Simulation summary

B-doped wurtzite AlN with B on 8.33% of cation sites, confined to alternate (0001) planes, stress-free, Al44B4N48 cell, uniform polarization reversal through the layered hexagonal structure | HSE06 on r²SCAN+rVV10 geometries | calculated electronic band gap (at the transition state) 4.78 eV
CH3OH(ads) → CH2OH(ads) + H(ads) on Si-terminated tetragonal WSi2(112) | rev-vdW-DF2 (remark: this method missed its lab check) | barrier height from the adsorbed reactant to the transition state 1.58 eV | transition-state level on the energy profile, with the gas-phase reactant as zero 0.87 eV